crystal; space group; system; functional; electronic density of states near the Fermi level (within about 0.4 eV) [states/eV per atom]
Ba3NbTi2O9; #164; -; rVV10; 0.209
Y3Tl; R-3m; under +0.75% of biaxial strain in the (111) plane; HSE06; 1.170